Calculated properties

At the r²SCAN+rVV10 level, a C atom (in a molecule with no bond to the surface; bonded to 3 H and N; one of 4 alike) of intact adsorbed Zr(NEtMe)4 on α-cristobalite SiO2(101) surface with 2.4 OSi(CH3)3 and 2.4 OH groups per nm² (at a coverage of 0.61/nm²) (remark: one of several forms of this termination) shows a shortest bond length C-H of 1.09 Å, a longest bond length C-H of 1.10 Å, a bond length C-N of 1.44 Å and a height above the adsorbate-free surface's top heavy atom of 3.2 Å.